First-principles data

HSE06 gives Ni on Ti's site in anatase TiO2 (I41/amd) (charge -1, spin 1/2, about D2d symmetry) a sum of Ni atomic spin populations of 0.93 electrons, a sum of O atomic spin populations of 0.02 electrons and a sum of Ti atomic spin populations of 0.06 electrons.